Calculations on a 2D sheet of SnSSe (space group No. 8) (N = 2 layers) with vdW-DF (remark: doubtful) yield an electron affinity (EA) of 5.20 eV. Calculations on a 2D sheet of BiSbTeSe2 with HSE06 hybrid DFT (remark: doubtful) yield an electron affinity (EA) of 5.05 eV. With PBE+D3(BJ), we obtain for CuGaSTe(11-20) (space group No. 160) (d_slab = 4.0 Å) an electron affinity (EA) of 3.64 eV. With SCAN, we obtain for B3NP2(100) (space group No. 44) (d_slab = 6.0 Å) an electron affinity (EA) of 4.57 eV. Calculations on KInS2(110) (space group No. 122) (d_slab = 10.1 Å) with DFT (PBE) yield an electron affinity (EA) of 3.12 eV. With DFT (PBEsol), we obtain for GaAlNAs(11-20) (space group No. 156) (d_slab = 5.3 Å) an electron affinity (EA) of 4.61 eV. Calculations on a sheet of rucklidgeite (PbBi2Te4) (space group R-3m) (2 layers) with HSE06 hybrid DFT yield an electron affinity (EA) of 4.30 eV. With DFT-LDA, we obtain for the (11-20) surface of SnSi3 (space group P3m1) (12.2 Å film, hydrogen-capped) an electron affinity (EA) of 3.80 eV. Calculations on a 2D sheet of Sb2STe2 (space group No. 160) (1L) with DFT-LDA (remark: doubtful) yield an electron affinity (EA) of 4.25 eV. With DFT-LDA, we obtain for Cu2InScO4(11-20) (space group No. 164) (d_slab = 8.1 Å) an electron affinity (EA) of 4.14 eV. With DFT-LDA, we obtain for Hg3SeTe2(11-20) (space group No. 156) (d_slab = 6.8 Å) an electron affinity (EA) of 4.09 eV. Calculations on hexagonal diamond Si(11-20) (space group No. 194) (3.8 Å slab, dangling bonds saturated with H) with DFT (PBE) yield an electron affinity (EA) of 2.58 eV. With DFT (PBE), we obtain for a thin (100)-oriented layer of ordered Sc0.6In0.4N (roughly 9 Å in thickness, a {211} face of the cubic parent, outermost scandium substituted with gallium) an electron affinity (EA) of 4.49 eV. With rVV10, we obtain for a 2D sheet of BAs (space group No. 42) (N = 2 layers) (remark: doubtful: the cell's symmetry or starting geometry may have kept it from a lower structure) an electron affinity (EA) of 4.36 eV. With DFT (PBEsol), we obtain for HgZn2Te3(11-20) (space group No. 156) (d_slab = 4.4 Å) an electron affinity (EA) of 3.42 eV. With HSE06@PBE, we obtain for a 2D sheet of ordered In0.5Ga0.5S (space group No. 160) (1L) (remark: doubtful) an electron affinity (EA) of 4.22 eV. Calculations on the (11-20) surface of α-LiGaO2 (space group R-3m) (4.4 Å film) with HSE06@PBE yield an electron affinity (EA) of 3.17 eV. With DFT (PBEsol), we obtain for α-cristobalite SiO2(001) (space group No. 92) (d_slab = 8.8 Å) an electron affinity (EA) of 4.45 eV. As measured, SiO2 (phase not stated) has an electron affinity of 0.9 eV. Calculations on the (100) surface of Si3C2Ge (space group C2) (5.0 Å film) with HSE06@PBE yield an electron affinity (EA) of 3.88 eV. With PBE+D3, we obtain for a 2D sheet of h-GaTe (N = 2 layers) an electron affinity (EA) of 4.07 eV. Calculations on Sc2InN3(10-10) (space group No. 164) (d_slab = 5.6 Å) with HSE06+D3(BJ)-ATM yield an electron affinity (EA) of 3.24 eV. Calculations on neutral antisite tin on the tellurium sublattice in a sheet of SnPtTeSSe2 (supercell size: 36 atoms) with DFT (PBE) (remark: doubtful) yield an electron affinity (EA) of 4.28 eV. Calculations on monoclinic HfO2(010) (space group No. 14) (d_slab = 7.8 Å) with HSE06@PBE yield an electron affinity (EA) of 1.61 eV. As measured, HfO2 (phase not stated) has an electron affinity of 2.7 eV. Calculations on the (010) surface of CuGaSSe (space group Cc) (11.7 Å film) with DFT-LDA yield an electron affinity (EA) of 4.46 eV.